DFT results

## AlK2LiP2 in Ibam, (101)-oriented surface, terminated by KP over LiAl, from the bulk band edges
r2SCAN results
valence band maximum below the vacuum level: 3.56 eV

## calcio-olivine (calcium orthosilicate), (010)-oriented surface, terminated by a half layer of Ca over O, from the bulk band edges
HSE06 results
valence band maximum below the vacuum level: 6.33 eV

## CaF5Ti in C2/c, (110)-oriented surface, terminated by F over F and Ca, from the bulk band edges
HSE06 results
valence band maximum below the vacuum level: 5.74 eV

## ordered CdTe0.75Se0.25 in Pmm2, (001)-oriented surface, terminated by a half layer of Cd over TeSe, from the bulk band edges
HSE06 results
valence band maximum below the vacuum level: 5.57 eV

## perovskite sodium magnesium trifluoride in Pnma, (001)-oriented surface, terminated by 2 F over F, from the bulk band edges
r2SCAN results
valence band maximum below the vacuum level: 9.03 eV

## corundum-type Mg4Nb2O9, (10-10)-oriented surface, terminated by Mg2O2 over O, from the bulk band edges
HSE06 results
valence band maximum below the vacuum level: 7.01 eV

## Ba3LaRu2O9 in P63/mmc, (10-10) surface, ending in half a plane of Ba2La2 over O, from the bulk band edges
HSE06 results
valence band maximum below the vacuum level: 2.74 eV

## ordered Ba0.5Sr0.5Te0.5Se0.5 in R3m, (10-14)-oriented surface, terminated by SrTe over BaSe, from the bulk band edges
HSE06 results
valence band maximum below the vacuum level: 4.76 eV

## Nd3Au3Bi4 in I-43d, (100) surface, ending in 2 Bi over Nd2Au2, from the bulk band edges
HSE06 results
remark: 4f levels left out
valence band maximum below the vacuum level: 4.52 eV

## Ba5N6Si2 in P212121, (001)-oriented surface, terminated by Ba over BaN, from the bulk band edges
HSE06 results
remark: The ionisation energy lies outside the usual range, so it may be wrong
valence band maximum below the vacuum level: 1.56 eV

## K6O5Pb2 in P-1, (203)-oriented surface, terminated by PbO over K12Pb2O8, from the bulk band edges
HSE06 results
valence band maximum below the vacuum level: 3.62 eV

## Ba3N8O6P6 in P-3, (11-21)-oriented surface, terminated by N over P, from the bulk band edges
r2SCAN results
valence band maximum below the vacuum level: 6.04 eV

## BFMg2O3 in Pnma, (111)-oriented surface, terminated by Mg over OF, from the bulk band edges
HSE06 results
valence band maximum below the vacuum level: 6.52 eV

## Se2Te in C2, (20-1)-oriented surface, terminated by a half layer of Te over Se, from the bulk band edges
HSE06 results
valence band maximum below the vacuum level: 5.11 eV

## dicesium chromate in Pnma, (100)-oriented surface, terminated by Cs over O, from the bulk band edges
r2SCAN results
valence band maximum below the vacuum level: 5.74 eV

## ClHMnO in Pnma, (101)-oriented surface, terminated by Cl over Cl and H, from the bulk band edges
HSE06 results
valence band maximum below the vacuum level: 7.29 eV

## Al2CaGe2O8 in P-3, (0001)-oriented surface, terminated by a half layer of Ca over 3 O, from the bulk band edges
HSE06 results
valence band maximum below the vacuum level: 6.57 eV

## ordered Ba0.75Sr0.25O in Cmmm, (201)-oriented surface, terminated by Ba3SrO4 over Ba3SrO4, from the bulk band edges
HSE06 results
valence band maximum below the vacuum level: 3.92 eV

## BaCr2La2O9Ti in Cmmm, (110)-oriented surface, terminated by a half layer of BaO over CrO2, from the bulk band edges
HSE06 results
valence band maximum below the vacuum level: 4.27 eV

## ordered CuIn0.5Ga0.5S2 in I-4, (101)-oriented surface, terminated by S over In, S and Ga, from the bulk band edges
r2SCAN results
valence band maximum below the vacuum level: 5.31 eV

## yttrium hafnate pyrochlore, (110)-oriented surface, terminated by a half layer of O over a half layer of YHf, a half layer of O and YHfO3, from the bulk band edges
HSE06 results
valence band maximum below the vacuum level: 6.64 eV

## 9R-barium ruthenium trioxide, (10-14)-oriented surface, terminated by 2 O over Ba, from the bulk band edges
r2SCAN results
valence band maximum below the vacuum level: 4.18 eV

## ordered Mg0.2Hg0.8S in I-4m2, (100)-oriented surface, terminated by MgHg4S5 over MgHg4S5, from the bulk band edges
HSE06 results
valence band maximum below the vacuum level: 6.27 eV

## Ag3BiTe3 in R-3, (10-11)-oriented surface, terminated by Te over Ag, from the bulk band edges
HSE06 results
valence band maximum below the vacuum level: 5.31 eV